DFT results

Calculations on Rb2Na2Mg3ZnAs4 (Fmm2, No. 42) with r2SCAN yield an energy of mixing from RbNaMg2As2 and RbNaZn2As2 in the P4mm structure of -0.635 meV/atom.